Calculated properties

1. tetragonal SrCu2Te2 (space group I4/mmm), +2.4% [100] uniaxial strain: r2SCAN cell volume per atom 24.8 Å³ per atom
2. CaTe2 (space group I4/mcm): PBEsol B0 41 GPa